Computed values

Crystal, Symmetry, System, Method, Remark, Surface energy σ [J m⁻²]
Zr3Pd5, P4/mmm, "(110) surface, 9.7 Å film", PBEsol, -, 1.62
(0 1 0) CdZn₃S₄ surface, "Cm, monoclinic", 5.8 Å thick, LDA, doubtful: it includes the strain energy of another functional's geometry, 0.57